Calculated properties

Formula & Symmetry & Theory & Result \\
\hline
tetragonal InCuRh2 & #123 & r²SCAN & CIELAB lightness 79; CIELAB a* (+ red, − green) 0.00; CIELAB b* 1; chroma in the CIE L*a*b* colour space 1 \\
tetragonal Pd9Ta2Hf & #139 & r²SCAN & formation energy from the elements -0.60 eV/atom \\
Sr7Mn4O13 & P21/c & r2SCAN+U & conduction-band effective mass 9.40 m₀ \\
NpNi2 & Fd-3m & r²SCAN & volume-normalized absorption cross section of a small nanosphere in water (400–700 nm) 10 μm²/μm³; volume-normalized absorption cross section of a small nanosphere in water (700–1350 nm) 3.2 μm²/μm³ \\
monoclinic MnSiB & #11 & r²SCAN & slope of ln(magnetic moment) vs. ln(volume) 12.8; bulk modulus of elasticity 210 GPa \\
orthorhombic BiTi3 & #63 & r²SCAN & avg. Bader vol. (Ti) 14.9 Å3; avg. Bader vol. (Bi) 30.4 Å3 \\
tetragonal AgNi3La2Ge4 & #115 & r²SCAN & mean atomic volume 17.9 Å³/atom \\
tetragonal Au2CdF8 & #124 & r2SCAN shifted to the HSE06 gap & refractive index in the long-wavelength limit 1.66; ion-clamped dielectric constant 2.76; index of refraction at 589 nm 1.69; optical anisotropy Δn in the long-wavelength limit 0.098; birefringence Δn at 589 nm 0.107; Vd 37 \\
trigonal Ga2SrGe2 & #164 & r²SCAN & Vzz(Sr) 0.15 ×10²¹ V/m²; quadrupole asymmetry parameter for strontium 0.00; magnitude of the Sr quadrupole coupling constant 1.11 MHz; maximum strontium nuclear quadrupole resonance (NQR) frequency 0.185 MHz; Vzz(Ga) 2.71 ×10²¹ V/m²; quadrupole asymmetry parameter for gallium 0.00 \\
orthorhombic Al9Pt2Y3 & #71 & r²SCAN & PDOS(EF) of yttrium 4d orbitals per eV per atom of Y 0.65; PDOS(EF) of platinum 5d orbitals per eV per atom of Pt 0.18; PDOS(EF) of aluminum 3p orbitals per eV per atom of Al 0.19 \\
monoclinic Pd3NiZr3As4 & #6 & r²SCAN & avg. Bader vol. (Zr) 14.0 Å3; avg. Bader vol. (Ni) 13.3 Å3; avg. Bader vol. (Pd) 18.5 Å3; avg. Bader vol. (As) 21.2 Å3 \\
monoclinic AgPO2F2 & #15 & r²SCAN & conduction-band effective mass 0.98 m₀ \\